First-principles data

formula	case	functional	remark	result
ligand exchange [MoO(OH)3(H2O)] + C6H8O7 → [MoO(C6H5O7)(H2O)2] + 2 H2O in water	ligand, in any protonation state: citrate	r2SCAN-D4/SMD//B3LYP-D4 with 12 explicit outer waters	not checked against measurements, and ωB97M-V/SMD's mean absolute error on binding constants is 2.5 log units	decimal logarithm of the equilibrium constant K at 25 °C 7.0
complexation reaction [Ge(OH)4] + C6H6O3 → [Ge(C6H5O3)(OH)3(H2O)] in water	ligand, in any protonation state: maltolate	ωB97M-V/SMD//B3LYP-D4 with 12 explicit outer waters plus a DLPNO-CCSD(T) correction found without them	not checked against measurements, and ωB97M-V/SMD's mean absolute error on binding constants is 2.5 log units	decimal logarithm of the equilibrium constant K at 25 °C 2.6
ligand-exchange equilibrium [NbO(OH)3(H2O)2] + C2H4O2 ⇌ [NbO(C2H3O2)(OH)2(H2O)2] + H2O in water	ligand, in any protonation state: acetate	DLPNO-CCSD(T)/CBS//B3LYP-D4 plus ωB97M-V/SMD solvation with no outer waters	not checked against measurements, and ωB97M-V/SMD's mean absolute error on binding constants is 9.3 log units	decimal logarithm of the equilibrium constant K at 25 °C 2.1
[Zr(H3SiO4)(OH)(H2O)6]²⁺(aq) + H4SiO4(aq) ⇌ [Zr(H3SiO4)2(H2O)6]²⁺(aq) + H2O	ligand, in any protonation state: silicate	ωB97M-V/SMD//B3LYP-D4 with 12 explicit outer waters	not checked against measurements, and ωB97M-V/SMD's mean absolute error on binding constants is 2.5 log units	decimal logarithm of the equilibrium constant K at 25 °C 2.8; Δ_rG⦵(25 °C) -15.8 kJ mol⁻¹
the aqueous equilibrium [Ru(OH)4(H2O)2] + C2H2O4 ⇌ [RuO(C2O4)(H2O)3] + 2 H2O	ligand, in any protonation state: oxalate	PBE0-D3(BJ)/SMD//B3LYP-D4 with no outer waters	not checked against measurements, and ωB97M-V/SMD's mean absolute error on binding constants is 9.3 log units	decimal logarithm of the equilibrium constant K at 25 °C 14.6
reaction of [Sb(OH)6]⁻ with H4SiO4 in water to give [Sb(H3SiO4)(OH)5]⁻ and H2O	ligand, in any protonation state: silicate	PBE0-D3(BJ)/SMD//B3LYP-D4 with 12 explicit outer waters	not checked against measurements, and ωB97M-V/SMD's mean absolute error on binding constants is 2.5 log units	decimal logarithm of the equilibrium constant K at 25 °C 2.3
ligand-exchange equilibrium [Zr(OH)2(H2O)6]²⁺ + C3H6O3 ⇌ [Zr(C3H4O3)(H2O)6]²⁺ + 2 H2O in water	ligand, in any protonation state: L-lactate	PBE0-D3(BJ)/SMD//B3LYP-D4 with no outer waters	not checked against measurements, and ωB97M-V/SMD's mean absolute error on binding constants is 9.3 log units	decimal logarithm of the equilibrium constant K at 25 °C 6.5
ligand-exchange equilibrium [As(C2H3O2)(OH)2] + C2H4O2 ⇌ [As(C2H3O2)2(OH)] + H2O in water	ligand, in any protonation state: acetate	r2SCAN-D4/SMD//B3LYP-D4 with no outer waters	not checked against measurements, and ωB97M-V/SMD's mean absolute error on binding constants is 9.3 log units	decimal logarithm of the equilibrium constant K at 25 °C -3.5
ligand-exchange equilibrium [Zr(OH)2(H2O)6]²⁺ + C2H5NO2 ⇌ [Zr(C2H4NO2)(OH)(H2O)4]²⁺ + 3 H2O in water	ligand, in any protonation state: acetohydroxamate	r2SCAN-D4/SMD//B3LYP-D4 with no outer waters	not checked against measurements, and ωB97M-V/SMD's mean absolute error on binding constants is 9.3 log units	decimal logarithm of the equilibrium constant K at 25 °C 12.0